## zinc and hafnium co-doped AlN, hexagonal BN-like polymorph with planarity enforced, 4.17% and 4.17% of cation sites respectively, cell and ions relaxed to zero stress, single Al₄₄Zn₂Hf₂N₄₈ SQS cell
r²SCAN results
remark: not checked against measurements
lattice constant a: 3.317 angstrom
unit-cell dimension along the c axis: 4.195 angstrom